First-principles data

With r2SCAN+rVV10, we obtain for CaCl2Se6Zr3 in R-3m a formation energy of -1.86 eV/atom.
Calculations on AlCaSi in P-6m2 with DFT (r2SCAN) yield a formation energy of -0.44 eV/atom.
With r2SCAN+rVV10, we obtain for Ge2SiSe3 in Cm a formation energy of -0.10 eV/atom.
Calculations on Cs2Ni3Tl2In5 in P6/mmm (no spin) with DFT (r2SCAN) yield a formation energy of -0.18 eV/atom.
Calculations on MoO6Sb2 in Fmm2 with r2SCANh yield a formation energy of -1.69 eV/atom.
Calculations on Lu2ZrO5 in Cmcm with DFT (r2SCAN) yield a formation energy of -3.79 eV/atom.
With r2SCAN+D4, we obtain for Si3(NH3)H3NBr6 in P1 a formation energy of -0.61 eV/atom.
With DFT (r2SCAN), we obtain for AsBeNi4 in Pmn2_1 a formation energy of -0.25 eV/atom.
With DFT-PBE, we obtain for BiLaSe3 in R3m a formation energy of -1.13 eV/atom.
Calculations on Ni3S6V2 in R-3 with DFT (r2SCAN) yield a formation energy of -0.80 eV/atom.
With r2SCAN+rVV10, we obtain for Cl3Cs2K in Cmcm a formation energy of -2.29 eV/atom.
With r2SCAN+U, we obtain for GeMnO6Ti2 in R3 a formation energy of -2.56 eV/atom.
With DFT-PBE, we obtain for BiKSr in F-43m a formation energy of -0.64 eV/atom.
With DFT (r2SCAN), we obtain for AsCo2KTe in I4mm a formation energy of -0.30 eV/atom.
Calculations on Ag2RaSe4Sn in I222 with r2SCAN+rVV10 yield a formation energy of -0.84 eV/atom.
With DFT (r2SCAN), we obtain for Li3O3Sb in R-3 a formation energy of -1.85 eV/atom.
With r2SCAN+rVV10, we obtain for Br3CsNi in P6_3/mmc a formation energy of -1.25 eV/atom.
With DFT (r2SCAN), we obtain for PdSeTe in P3m1 a formation energy of -0.32 eV/atom.
With DFT (r2SCAN), we obtain for CuGa2Pt5 in I4/mmm a formation energy of -0.48 eV/atom.
With DFT (r2SCAN), we obtain for GdAuAl in Pnma a formation energy of -0.82 eV/atom.
Calculations on Li7Rh in P-6m2 with DFT (r2SCAN) yield a formation energy of 0.00 eV/atom.
Calculations on Ru3Sm in Pm-3m with DFT-PBE yield a formation energy of 0.35 eV/atom.
With hybrid DFT (HSE06), we obtain for CsF6Sb in P6_3/mmc a formation energy of -2.67 eV/atom.
With DFT-PBE, we obtain for Gd2S4Zn in P2_1 a formation energy of -1.63 eV/atom.